Simulation summary

| Compound | Symmetry | Case | Method | Remark | Result |
|---|---|---|---|---|---|
| monoclinic HfO$_2$ | P2$_1$/c, monoclinic | Nb$_\text{Hf}$, charge 0, spin 1/2, about C1 symmetry, nucleus: O with 1 Nb at 2.04 Å and 2 Hf at 2.04 to 2.14 Å, 2.04 Å from the atom with the most spin | r2SCAN on HSE06 geometries | in a test radical the isotropic part was over 25% off the all-electron value | a$_{iso}$(¹⁷O) -0.69 MHz; anisotropic part b of the ¹⁷O hyperfine interaction (A∥ = a$_{iso}$ + 2b) -3.75 MHz |
| Si0.5Ge0.5(100)-(2×1), with one Cl on each dimer atom | - | etch step (*Ge)(*Si)(*SiCl)GeCl + Cl(g) → (*Si)(*SiCl)GeCl2 + *Ge• (Cl• breaking the Ge-Ge back bond), at a site where one Ge atom starts bonded to Cl at 2.16, Si at 2.41, Si at 2.47, Ge at 2.44 Å, 1.22 nm² cell | rev-vdW-DF2//r2SCAN+rVV10 | r2SCAN+rVV10 missed its lab check on barriers; its electronic state is in doubt; one random arrangement of the alloy; other bonds change too; semilocal DFT tends to lower or remove radicals' barriers; the saddle may be that of another motion; without the halogen atom's spin-orbit coupling | relative energy of the transition state, with the separated reactants as zero -0.41 eV |
| P-doped amorphous SiO2 (PSG) with eight Si atoms for every P atom (simulation cell Si$_{32}$P$_4$O$_{74}$) | - | reaction P=O + HCl → P(Cl)-OH of one molecule with one P=O bond, for one 1.45 Å P=O bond chosen for a low-energy transition state, attacked P bonded to 4 O, double-bonded O to 1 P | r2SCAN+rVV10 | the glass is a bond-switching model; the highest of 2 saddles | zero-point vibrational energy (ZPVE) correction to the saddle-point energy relative to the free molecule and the gas-free glass 0.13 eV |
| CH$_3$OH* → CH$_3$* + OH* on CO-precovered Ir(111) (3.9 CO/nm²) | - | cell cross-section 1.03 nm^2 | r2SCAN+rVV10//rev-vdW-DF2 | not checked against measurements | reaction energy relative to isolated adsorbed species, without coadsorbate interactions 0.01 eV |